tetragonal CoCaSi (P4/nmm, #129) by r2SCAN+rVV10 → mean Bader charge on calcium atoms 1.28 e, mean Bader charge on cobalt atoms -0.62 e, mean Bader charge on silicon atoms -0.66 e
rhombohedral SnSc3K3Se8 (R-3m, #166) by r2SCAN+rVV10 → mean Bader charge on potassium atoms 0.80 e, mean Bader charge on scandium atoms 1.83 e, mean Bader charge on tin atoms 1.39 e, mean Bader charge on selenium atoms -1.16 e
InAlMoO6 (P42nm) by r²SCAN → mean Bader charge on indium atoms 2.03 e, mean Bader charge on aluminum atoms 2.60 e, mean Bader charge on molybdenum atoms 2.92 e, mean Bader charge on oxygen atoms -1.26 e
orthorhombic NiSrP2 (Cmcm, #63) by r²SCAN → mean Bader charge on strontium atoms 1.39 e, mean Bader charge on nickel atoms 0.02 e, mean Bader charge on phosphorus atoms -0.71 e